Computed values

We ran r²SCAN on Si_i in 4H-SiC [P63mc] (4H polytype, charge 0, Cs symmetry, atom: the defect's Si, with 3 C and 5 Si as neighbours) (remark: further local modes may be missing) and found that its on-site IFC along the stiffest principal axis (rest of the lattice fixed) is 37.2 eV/Å², its on-site force constant along the intermediate principal axis (all other atoms fixed) is 20.4 eV/Å² and its minimum principal value of the onsite force-constant tensor Φ_ii (all other atoms clamped) is 15.2 eV/Å².